ZrN (Fm3̄m), B substituting for N at the cation-centred (111) coherent twin boundary
functional: PBEsol on r²SCAN geometries
remark: not checked against measurements; the reference site may not be converged
segregation energy at the site closest to the fault plane (negative = bound): 0.001 eV
segregation energy at the lowest-energy site near the fault (negative = bound): -0.063 eV

IM2 in aqueous acid hydrolysis (H₃O⁺) of the Si–N bond of the silicon nitride model cluster Si(NHSiH₃)₂F–NHSiH₃, 3 further explicit waters, etchant at 1 mol/L, associative path; at this point: adduct
functional: ωB97M-V/SMD//B3LYP-D4
Si-N Wiberg bond order (bond to the leaving group): 0.51
IAO atomic charge on the departing N atom: -0.94 e
bond order (Wiberg) of the new Si–O linkage: 0.45

amorphous indium gallium oxide with an atomic In:Ga ratio of 1:5, Ga atom (bonded to 4 O at 1.79 to 1.93 Å), sample 4, generated by quenching, no defect introduced
functional: HSE06 on r²SCAN geometries
remark: such values missed their lab check; a learned potential made the glass; the sign means little, as η is near 1
⁷¹Ga quadrupolar coupling constant C_Q: 20.6 MHz

α-Al₂O₃, Mg(Al)–F(O) pair, charge -1, spin 1/2, about C1 symmetry, nucleus: F with 1 Al at 1.73 Å and 1 Mg at 1.94 Å, part of the defect, 2.62 Å from the atom with the most spin
functional: PBEsol on HSE06 geometries
remark: this charge is never the stable one; in a test radical the isotropic part was over 25% off the all-electron value
isotropic ¹⁹F hyperfine coupling constant: 1543 MHz
anisotropic hf coupling A_aniso of ¹⁹F (A∥ = A_iso + 2A_aniso): 120 MHz